DFT results

| formula | system | theory | remark | result |
|---|---|---|---|---|
| gaseous MoSF⁺ | triplet, cation of: fluorosulfidomolybdenum | ωB97X-D3(BJ) | - | zero-point vibrational energy (ZPVE) 0.095 eV |
| Mg at the Σ5 (210)[001] symmetric tilt grain boundary in bcc Mo | solute coverage 1.13 atoms/nm² | DFT-PBEsol | the same calculation in r2SCAN missed its lab check | strongest-binding-site segregation energy, relative to the most stable site in bulk Mo (negative if bound) -0.52 eV |